{"compound": "B8 magnesium telluride", "system": "missing Te atom, in the growth that favours it most", "method": "r²SCAN+rVV10 with HSE06 band edges", "remark": "further charges may be stable", "E_f(q = +2, EF = E_VBM) [eV]": -0.99, "E_f(q = +1, EF = E_VBM) [eV]": 0.39}
{"compound": "K3VO3S", "space_group": "P21/m", "system": "Sm on K's site, site 2e at 0.72 0.25 0.22, in the growth that favours it most", "method": "r²SCAN with HSE06 band edges", "remark": "further charges may be stable", "E_f(q = +2, EF = E_VBM) [eV]": -3.70, "E_f(q = +1, EF = E_VBM) [eV]": -1.08, "E_f(q = 0, EF = E_VBM) [eV]": 2.07}